Calculated properties

formula	case	method	remark	result
gas-phase ligand exchange between GaH(C2H5)2 and SiH4 to form GaH2(C2H5) and SiH3CH2CH3	-	CCSD(T)//ωB97X-D3(BJ)	not checked against measurements; its basis overbinds saddles with such heavy atoms, so the barrier is probably too low	activation enthalpy at 298 K (from separated reactants, singlet path) 107.9 kJ/mol
bimolecular oxidative-addition reaction between RuH2(PF3)3(g) and SiH2Cl2(g) producing RuH2(SiH2Cl)Cl(PF3)3(g)	-	r2SCAN-D4//ωB97X-D3(BJ)	the same calculation in ωB97M-V missed its lab check on activation energies	activation enthalpy at 298 K (from separated reactants, singlet path) -32.3 kJ/mol
reaction MoO2F2 + CH3CH(CH3)OH → MoO2(CH3CH(CH3)O)F + HF in the gas phase	-	PW6B95-D3(BJ)//ωB97X-D3(BJ)	the same calculation in ωB97M-V missed its lab check on activation energies	activation enthalpy at 298 K (from separated reactants, singlet path) 2.3 kJ/mol
gas-phase oxidative addition CuCp + HCl → CuHCpCl	-	r2SCAN-D4//ωB97X-D3(BJ)	the same calculation in ωB97M-V missed its lab check on activation energies	activation enthalpy at 298 K (from separated reactants, triplet path) 73.7 kJ/mol
the gas-phase silylation Ru(C2H5)Cp(CO)2 + SiH2Cl2 → Ru(SiHCl2)Cp(CO)2 + C2H6	-	ωB97M-V//ωB97X-D3(BJ)	not checked against measurements; part of the path wasn't followed, so the barrier may be higher; a lower saddle may exist	activation enthalpy at 298 K (from separated reactants, singlet path) 154.1 kJ/mol
the gas-phase abstraction YCl3 + SiCl3 → YCl2 + SiCl4	-	PBE0-D3(BJ)//ωB97X-D3(BJ)	the same calculation in ωB97M-V missed its lab check on activation energies; the saddle lies below the separated products	activation enthalpy at 298 K (from separated reactants, doublet path) -42.5 kJ/mol
the gas-phase protolysis Co(Me-amd)2 + N2H4 → Co(Me-amd)(NH2NH) + HMe-amd	HMe-amd: N,N'-dimethylacetamidine, Me-amd: N,N'-dimethylacetamidinate	r2SCAN-D4//ωB97X-D3(BJ)	the same calculation in ωB97M-V missed its lab check on activation energies; the saddle lies below the separated products	activation enthalpy at 298 K (from separated reactants, quartet path) -47.9 kJ/mol
gas-phase protolysis Cu(iPr-amd) + HN(CH3)2 → Cu(N(CH3)2) + HiPr-amd	HiPr-amd: N,N'-diisopropylacetamidine, iPr-amd: N,N'-diisopropylacetamidinate	PBE0-D3(BJ)//ωB97X-D3(BJ)	the same calculation in ωB97M-V missed its lab check on activation energies; the saddle lies below the separated products	activation enthalpy at 298 K (from separated reactants, singlet path) -94.4 kJ/mol
gas-phase conversion of TaClI4 to TaCl2I3 via protonolysis by HCl with release of HI	-	ωB97M-V//ωB97X-D3(BJ)	this method missed its lab check on activation energies	activation enthalpy at 298 K (from separated reactants, singlet path) 18.6 kJ/mol
gas-phase conversion of SiCl(CH3)3 to SiBrCl(CH3)2 via protonolysis by HBr with release of CH4	-	ωB97M-V//ωB97X-D3(BJ)	this method missed its lab check on activation energies	activation enthalpy at 298 K (from separated reactants, singlet path) 142.3 kJ/mol
gas-phase conversion of SnCl2 to Sn(CH3S)Cl via protonolysis by CH3SH with release of HCl	-	CCSD(T)//ωB97X-D3(BJ)	the same calculation in ωB97M-V missed its lab check on activation energies; the saddle lies below the separated products; its basis overbinds saddles with such heavy atoms, so the barrier is probably too low	activation enthalpy at 298 K (from separated reactants, singlet path) 10.4 kJ/mol
the gas-phase abstraction Ni(tmeda)Cl2 + Cl → Ni(CH3N(CH2)CH2CH2N(CH3)CH3)Cl2 + HCl	tmeda: tetramethylethylenediamine	r2SCAN-D4//ωB97X-D3(BJ)	the same calculation in ωB97M-V missed its lab check on activation energies; spin-contaminated; part of the path wasn't followed, so the barrier may be higher; a lower saddle may exist	activation enthalpy at 298 K (from separated reactants, doublet path) 12.4 kJ/mol
the gas-phase oxidative addition Ru(Me-amd)2(CO) + SiH2Cl2 → Ru(Me-amd)2(SiH2Cl)Cl(CO)	Me-amd: N,N'-dimethylacetamidinate	ωB97M-V//ωB97X-D3(BJ)	this method missed its lab check on activation energies	activation enthalpy at 298 K (from separated reactants, singlet path) -11.8 kJ/mol
gas-phase protolytic ligand exchange SiH(CH3)2(N(CH3)2) + H2 → SiH2(CH3)(N(CH3)2) + CH4	-	PW6B95-D3(BJ)//ωB97X-D3(BJ)	the same calculation in ωB97M-V missed its lab check on activation energies	activation enthalpy at 298 K (from separated reactants, singlet path) 262.5 kJ/mol
gas-phase ligand exchange between GaH2(CH3) and AlH3 to form GaH3 and AlH2(CH3)	-	ωB97M-V//ωB97X-D3(BJ)	not checked against measurements; the saddle lies below the separated products	activation enthalpy at 298 K (from separated reactants, singlet path) -42.1 kJ/mol
the gas-phase protolysis GeH4 + H2O2 → GeH3OOH + H2	-	PW6B95-D3(BJ)//ωB97X-D3(BJ)	the same calculation in ωB97M-V missed its lab check on activation energies	activation enthalpy at 298 K (from separated reactants, singlet path) 172.7 kJ/mol
abstraction Zn(CH3)2(g) + O(g) → Zn(CH2)(CH3)(g) + OH(g)	-	PBE0-D3(BJ)//ωB97X-D3(BJ)	the same calculation in ωB97M-V missed its lab check on activation energies; the saddle lies below the separated products	activation enthalpy at 298 K (from separated reactants, triplet path) -65.3 kJ/mol
gas-phase oxidative addition IrCp + HI → IrHCpI	-	ωB97M-V//ωB97X-D3(BJ)	this method missed its lab check on activation energies; strong spin-orbit coupling is left out	activation enthalpy at 298 K (from separated reactants, triplet path) -102.4 kJ/mol
gas-phase silylation MoH2(EtCp)2 + SiH4 → MoH2(EtCp)(SiH3) + EtCpH	EtCpH: 1-ethylcyclopentadiene	r2SCAN-D4//ωB97X-D3(BJ)	not checked against measurements; the saddle lies below the separated products; part of the path wasn't followed, so the barrier may be higher	activation enthalpy at 298 K (from separated reactants, triplet path) 193.0 kJ/mol
gas-phase abstraction Rh(EtCp)(cod) + CH3 → Rh(cyclo[CH2CH2CHCHCH2CHCHCH])(EtCp) + CH4	cod: 1,5-cyclooctadiene	r2SCAN-D4//ωB97X-D3(BJ)	the same calculation in ωB97M-V missed its lab check on activation energies	activation enthalpy at 298 K (from separated reactants, doublet path) 14.9 kJ/mol
gas-phase protolysis Ru(EtCp)(dmpd) + HI → Ru(dmpd)I + EtCpH	EtCpH: 1-ethylcyclopentadiene, dmpd: 2,4-dimethylpentadienyl	PW6B95-D3(BJ)//ωB97X-D3(BJ)	the same calculation in ωB97M-V missed its lab check on activation energies; a structure keeps a stray imaginary mode; a lower saddle may exist	activation enthalpy at 298 K (from separated reactants, singlet path) 147.2 kJ/mol
the gas-phase abstraction Al(CH3CH(CH3)O)(CH3)2 + NH2 → Al(CH3CH(CH3)O)(CH2)(CH3) + NH3	-	ωB97M-V//ωB97X-D3(BJ)	this method missed its lab check on activation energies	activation enthalpy at 298 K (from separated reactants, doublet path) -24.3 kJ/mol
gas-phase ligand exchange between RhCl(PF3)2 and SiH2I2 to form RhI(PF3)2 and SiH2ClI	-	ωB97M-V//ωB97X-D3(BJ)	not checked against measurements; the saddle lies below the separated products	activation enthalpy at 298 K (from separated reactants, singlet path) -58.9 kJ/mol
bimolecular oxidative-addition reaction between RhCl(CO)(g) and HF(g) producing RhHClF(CO)(g)	-	PW6B95-D3(BJ)//ωB97X-D3(BJ)	the same calculation in ωB97M-V missed its lab check on activation energies	activation enthalpy at 298 K (from separated reactants, singlet path) 50.0 kJ/mol
gas-phase conversion of MoOCl3I to MoOCl2I2 via protonolysis by HI with release of HCl	-	CCSD(T)//ωB97X-D3(BJ)	the same calculation in ωB97M-V missed its lab check on activation energies; its basis overbinds saddles with such heavy atoms, so the barrier is probably too low	activation enthalpy at 298 K (from separated reactants, singlet path) 35.1 kJ/mol
gas-phase protolytic ligand exchange between MoI4 and (CH3)2NNH2 forming Mo(CH3N(CH3)NH)I3 and HI	-	ωB97M-V//ωB97X-D3(BJ)	this method missed its lab check on activation energies	activation enthalpy at 298 K (from separated reactants, triplet path) -5.1 kJ/mol
gas-phase reaction of Si(CH3)3(N(CH3)2) and GeH4 yielding SiH(CH3)3 and GeH3N(CH3)2	-	r2SCAN-D4//ωB97X-D3(BJ)	not checked against measurements	activation enthalpy at 298 K (from separated reactants, singlet path) 158.3 kJ/mol
gas-phase ligand exchange AlF3 + Si(CH3)3(N(CH3)2) → Al(N(CH3)2)F2 + SiF(CH3)3	-	PBE0-D3(BJ)//ωB97X-D3(BJ)	not checked against measurements; the saddle lies below the separated products	activation enthalpy at 298 K (from separated reactants, singlet path) -53.0 kJ/mol
formation of Ti(CH3CH(CH3)O)3(SiH3) and CH3CH(CH3)OH from Ti(CH3CH(CH3)O)4 and SiH4 in the gas phase	-	PW6B95-D3(BJ)//ωB97X-D3(BJ)	not checked against measurements	activation enthalpy at 298 K (from separated reactants, singlet path) 151.7 kJ/mol
gas-phase conversion of HfF4 to Hf(PH2)F3 via protonolysis by PH3 with release of HF	-	ωB97M-V//ωB97X-D3(BJ)	this method missed its lab check on activation energies; the saddle lies below the separated products	activation enthalpy at 298 K (from separated reactants, singlet path) 137.6 kJ/mol
gas-phase silylation TaH3Cp2 + Si2H6 → TaH2(SiH3)Cp2 + SiH4	-	PW6B95-D3(BJ)//ωB97X-D3(BJ)	not checked against measurements	activation enthalpy at 298 K (from separated reactants, singlet path) 155.4 kJ/mol
gas-phase ligand exchange between Al(CH3)2Cl and GeH4 to form AlH(CH3)Cl and GeH3CH3	-	PW6B95-D3(BJ)//ωB97X-D3(BJ)	not checked against measurements	activation enthalpy at 298 K (from separated reactants, singlet path) 110.5 kJ/mol